Crystal  Symmetry  Case  Functional  Remark  Result
amorphous In-Ga-Zn-O (In:Ga:Zn = 5:1:3)  -  H atom (of a hydroxyl; nearest O at 0.996 and 1.71 Å; its O has Zn at 2.03 Å (which has 4 O), Zn at 2.08 Å (4 O), In at 2.28 Å (6 O)) at interstitial H (charge +1; as a hydroxyl; nearest metals Zn at 2.3 Å, Zn at 2.6 Å, In at 2.6 Å, In at 2.6 Å and Ga at 2.8 Å)  HSE06 on r²SCAN geometries  such values missed their lab check, which had only other elements; a learned potential made the glass  quadrupole coupling C_Q of ²H 0.204 MHz; field-gradient asymmetry η 0.05
isolated Ti⁰–Co⁰ atom pair  -  most stable electronic state found, plus sign indicates excess positive charge on the Co side  scalar-relativistic r²SCAN  -  dipole moment (0.5 Å apart) 0.58 D; dipole moment (0.6 Å apart) -1.26 D; dipole moment (0.7 Å apart) -2.51 D; dipole moment (0.8 Å apart) -3.04 D; dipole moment (0.9 Å apart) -3.26 D; dipole moment (1 Å apart) -3.24 D
isolated Tc⁰–In⁰ atom pair  -  state: lowest found, energy reference: free atoms  scalar-relativistic CCSD(T)  not checked against measurements  interaction energy (0.4 Å apart) 5722.3 eV; interaction energy (0.45 Å apart) 4093.2 eV; interaction energy (0.5 Å apart) 3033.0 eV; interaction energy (0.6 Å apart) 1739.5 eV; interaction energy (0.7 Å apart) 1008.0 eV; interaction energy (0.8 Å apart) 589.7 eV
180° domain wall on the (010) plane of Pca2_1 Hf₀.₅Zr₀.₅O₂  -  with the tetragonal pattern reversed and the polar layers in register, which is locally Pbca, cations ordered in planes that alternate along c, at -2% biaxial strain across the polar axis  r²SCAN  not checked against measurements; a lower form on the path isn't counted  wall energy -60.6 mJ/m²; barrier for the whole wall to move one step (with oxygen crossing the cation plane) 188.2 mJ/m²
amorphous InGaZnO4 of low density (4.75 g/cm³)  -  O atom (bonded to 1 In and 2 Ga; 2.97 Å from the defect) at an O vacancy (charge 0; the missing O was bonded to 1 In and 1 Ga; nearest metals In at 1.6 Å, Ga at 1.6 Å, In at 3.2 Å, Zn at 3.6 Å and Ga at 3.8 Å)  r²SCAN  such values missed their lab check; a learned potential made the glass  quadrupole coupling C_Q of ¹⁷O 6.30 MHz; field-gradient asymmetry η 0.47
Ta4N3  I4/mmm  Al migration by the vacancy mechanism, an ordered alloy, on Ta's site, paired with a vacancy of Ta, rich limits set by the pure elements or spontaneous vacancies, ignoring other compounds  optB86b-vdW on r²SCAN geometries  the same calculation in r2SCAN missed its lab check; diffusion in real samples may be far faster  activation energy of diffusion with equilibrium vacancies (Ta-rich) 4.41 eV; activation energy of diffusion with equilibrium vacancies (N-rich) 3.62 eV
isolated Be⁰–Fe⁰ atom pair  -  energies in the center-of-mass system, collision at zero impact parameter, lowest state found  scalar-relativistic Hartree-Fock  not checked against measurements  distance of closest approach (at 3 eV) 1.673 Å; distance of closest approach (at 10 eV) 1.230 Å; distance of closest approach (at 30 eV) 0.913 Å; distance of closest approach (at 100 eV) 0.665 Å; distance of closest approach (at 300 eV) 0.4647 Å; distance of closest approach (at 1000 eV) 0.289 Å
freestanding (101)-oriented ZrO₂ thin film 8 cation layers thick, cut from the ferroelectric orthorhombic Pca2_1 phase  -  polar c axis, OH⁻ groups added to the positive face and H⁺ ions to the negative face, 1 of each per 37 Å² surface cell  HSE06 on r²SCAN+rVV10 geometries  not checked against measurements; sensitive to the arrangement of H; the k-mesh can miss a band edge  ionisation energy (polarization's positive face) 6.91 eV; ionisation energy (polarization's negative face) 6.79 eV; electron affinity (polarization's positive face) 1.74 eV; electron affinity (polarization's negative face) 1.62 eV; calculated band gap (counting any surface states) 5.17 eV
α-quartz silicon(IV) oxide  P3₂21, No. 154  C(O)-Cuᵢ pair, charge 0, spin 1/2, about C1 symmetry, nucleus: C with 2 Si at 1.76 Å and 1 Cu at 1.82 Å, part of the defect and with the most spin  r²SCAN on HSE06 geometries  -  net spin on the atom (in its Voronoi cell) 0.688 electrons
Si(110) with adsorbed H covering the rest of the surface  -  band of the rock of SiH2 bonded to Cl and Si (mixed with the motion of the slab's own bonds; one mode per cell) at the reacting site before the step SiH2Cl* → SiH* + HCl(g) (at two bonded surface atoms (Si-SiH2Cl and Si-H)), cell covering 1.3 square nanometres  rev-vdW-DF2  not checked against measurements  infrared intensity (per cell, field normal to the surface) 0.0 km/mol
elementary step SiHF₂* → SiHF* + F* on the Si-terminated (011) surface of IrSi (axes b < a < c)  -  -  rev-vdW-DF2  this method missed its lab check; the saddle has no imaginary mode on a rigid slab; the barrier may be far too high, as the path may not begin at the reactant's lowest pose  activation barrier from the adsorbed reactant 0.34 eV
(0001) surface of β-Si₃N₄ with 6.0 OH and 6.0 NH groups per square nanometre  -  trichloro(cyclopentadienyl)hafnium adsorbed, cell footprint 1.50 nm²  transition-state theory on HSE06-D3(BJ)//r²SCAN+rVV10  not checked against measurements; includes a surface proton's move; the slab has a lower form  Arrhenius activation energy of molecular desorption (250 °C) 1.22 eV; log10 of the rate constant of molecular desorption in s⁻¹ (150 °C) 4.3; log10 of the rate constant of molecular desorption in s⁻¹ (250 °C) 7.1; log10 of the rate constant of molecular desorption in s⁻¹ (350 °C) 8.9; log10 of the rate constant of molecular desorption in s⁻¹ (450 °C) 10.3
H loss from SiH₂N(CH₃)₂* to give SiHN(CH₃)₂* and H* on Si-terminated C49-TiSi₂(021) (a axis shortest, b axis longest)  -  -  rev-vdW-DF2  this method missed its lab check  activation barrier from the adsorbed reactant 0.34 eV
a-Al₂O₃/a-InGaZnO₄ stack  -  O atom (bonded to 3 Al at 1.73 to 1.94 Å; 2.5 Å from the defect's centre; 5.1 Å into the amorphous Al2O3 from the interface) at an O vacancy (charge +2; 5.1 Å into the amorphous Al2O3 from the interface) in a stack  HSE  one small model of the interface; includes a wider rearrangement of the stack  intrinsic-atomic-orbital (IAO) charge of O (ground state) -0.89 e
gaseous GaMe2(NEtMe)⁻  -  doublet, anion of: (ethylmethylamido)dimethylgallium  ωB97X-D3(BJ)  the ion is at best metastable  zero-point energy 4.892 eV
amorphous In-Zn oxide (In:Zn = 1:2)  -  O atom (bonded to 1 In and 2 Zn; to 2 In and 2 Zn without the defect; 3.87 Å from the defect) at interstitial H (charge +1; as a hydroxyl; nearest metals Zn at 2.4 Å, Zn at 2.6 Å, Zn at 2.6 Å, In at 2.7 Å and In at 2.8 Å)  r²SCAN  such values missed their lab check; a learned potential made the glass  quadrupole coupling C_Q of ¹⁷O 2.21 MHz; field-gradient asymmetry η 0.20
NiAl  Pm-3m  -  r²SCAN  not checked against measurements  bulk ballistic conductance per area at 300 K (along [100]) 0.988 ×10¹⁵ S/m²
dysprosium sesquioxide (Dy₂O₃)  Ia3̄, No. 206  Sb(Dy) center, 8a site, 6-fold coordinated by O, average neighbour distance 2.28 Å, with elemental reservoirs  r²SCAN with HSE06 band edges  the guest's 4f shell is frozen; not checked against measurements  formation energy with Fermi level in mid gap 5.89 eV; most stable charge with Fermi level in mid gap 2 e
amorphous Al2O3 with 7.2 OH per nm²  -  Si atom (bonded to 2 N and 2 C) of intact adsorbed SiMe2(NMe2)2, coverage 0.90 per nm²  r²SCAN on r²SCAN+rVV10 geometries  one small patch, and a learned potential made the glass; the surface is metastable, as it has a lower form  Bader charge of Si (ground state) 2.91 e; Bader charge of Si (with the core hole, counting its charge) 2.30 e; adsorbate's gain of Bader electrons with the core hole (which overstates the charge transfer) 0.11
electron-impact ion-pair formation from gas-phase LuH₃ giving LuH₂⁺ and H⁻  -  -  ωB97M-V//ωB97X-D3(BJ)  not checked against measurements  thermochemical threshold energy at 0 K 8.77 eV
gaseous NbCl3  -  name: niobium trichloride  r²SCAN-D4//ωB97X-D3(BJ)  not checked against measurements  vertical ionization energy 8.05 eV; adiabatic ionization energy 7.86 eV; vertical electron affinity 1.73 eV; adiabatic electron affinity 2.02 eV; anion vertical detachment energy 2.31 eV
the gas-phase dissociative ionization e⁻ + GeF4(PMe3) → GeF3(PMe3) + F⁺ + 2 e⁻  -  -  r²SCAN-D4//ωB97X-D3(BJ)  not checked against measurements  thermochemical threshold energy at 0 K 22.65 eV
orthorhombic Pca2₁ HfO₂  -  biaxial strain +2% in the (011) film plane, domain-wall-free switching along the path that swaps polar and spacer layers  GGA-PBEsol  not checked against measurements  switching barrier 82.3 meV per formula unit; spontaneous polarization (half the charge switched along c) 48.9 μC/cm²
gallium mononitride (GaN)  -  Mg(Ga) center, q = -1  r²SCAN  -  displacement of Mg from the lattice site 0.01 Å
Ru(0001) with an adatom  -  reaction Ru* + CO(g) → Ru(CO)* at the added Ru atom (originally bonded to 3 Ru), 1.57 nm² cell  rev-vdW-DF2//r²SCAN+rVV10  not checked against measurements; its electronic state is in doubt  reaction energy of the ligand's uptake -1.85 eV
RuSi  Pm-3m  free-standing 0.81 nm diameter [100] nanowire, 12 atoms per repeat, as Ru6Si6  r²SCAN  -  share of the bulk's bonds lost in the ideal cut (bonds of up to 3.03 Å) 31 %; share of undercoordinated atoms in the ideal cut 83 %
electron-impact ion-pair formation from gas-phase AlH₂(OSiH₃) giving AlH(OSiH₃)⁺ and H⁻  -  -  r²SCAN-D4//ωB97X-D3(BJ)  not checked against measurements  thermochemical threshold energy at 0 K 9.89 eV
free-standing TiO₂(001) thin film (rutile, P42/mnm, 12 cation layers)  -  bare surfaces  r²SCAN+rVV10  not checked against measurements  mean cation Bader charge in cation layer 1 (counted from the surface, mean of both faces) 2.22 e; mean cation Bader charge in cation layer 2 (counted from the surface, mean of both faces) 2.32 e; mean cation Bader charge in cation layer 3 (counted from the surface, mean of both faces) 2.32 e; mean cation Bader charge in cation layer 4 (counted from the surface, mean of both faces) 2.35 e; mean cation Bader charge in cation layer 5 (counted from the surface, mean of both faces) 2.35 e; mean cation Bader charge in cation layer 6 (counted from the surface, mean of both faces) 2.35 e
H at the Cu(111)/Ti(0001) coincidence interface  -  most stable site, solute coverage 1 per 0.66 nm², surface-cell ratio 4:3, rotation angle 30°, Ti strain -0.6% and -0.6%  r²SCAN  an idealized interface, with no sites tried inside the Ti  shortest H-Ti distance from the solute 1.84 Å; Hirshfeld magnetic moment of the H solute 0.00 μB; Voronoi volume of the H solute 9.8 Å³
otherwise H-covered Si(001)-2×1  -  reaction Si2H6(g) → SiH3* + SiH3* (dissociative adsorption; SiH3 goes to the Si atom and SiH3 to the Sn atom) at the two atoms of one dimer (bare Si and bare Sn), 2.36 nm² cell  transition-state theory on HSE06-D3(BJ)//r²SCAN+rVV10  r2SCAN+rVV10 missed its lab check on barriers; one fragment hasn't reached its own site  log10 of the rate of crossing the barrier in s⁻¹ (from the gas at 1 Torr, per free site, 400 °C) 3.2; log10 of the rate of crossing the barrier in s⁻¹ (from the gas at 1 Torr, per free site, 600 °C) 2.9; log10 of the rate of crossing the barrier in s⁻¹ (from the gas at 1 Torr, per free site, 800 °C) 2.7; log10 of the rate of crossing the barrier in s⁻¹ (from the gas at 1 Torr, per free site, 1000 °C) 2.7; log10 of the rate constant of crossing the barrier in s⁻¹ (from the adsorbed state, 400 °C) 9.2; log10 of the rate constant of crossing the barrier in s⁻¹ (from the adsorbed state, 600 °C) 9.9
thermal ALD of RhAl on Al/Rh-terminated RhAl(110) from Rh(acac)3, then Al(CH3CH(CH2)CH3)3  -  doses: 10 Pa for 2 s then 100 Pa for 10 s, with 5 s purges, acac: acetylacetonate  a mean-field microkinetic model on optB88-vdW//rev-vdW-DF2 (worse than guessing on published processes)  this model missed its lab check; the model has no sink for the precursor's carbon, so any that stays limits growth; no growth of RhAl, with solid Al2O3 favoured; that may be false, as this functional puts deposition too far uphill; the co-reactant alone keeps depositing its own metal; not yet steady  net Al growth per cycle (200 °C) 0.17 atoms/nm²; net Rh growth per cycle (200 °C) 0.00 atoms/nm²
amorphous In-Ga-Zn oxide (In:Ga:Zn = 1:3:6)  -  Zn atom (bonded to 4 O at 1.89 to 2.17 Å), defect-free, quenched sample 4  LAK on r²SCAN geometries  such values missed their lab check; a learned potential made the glass  quadrupole coupling C_Q of ⁶⁷Zn 37.2 MHz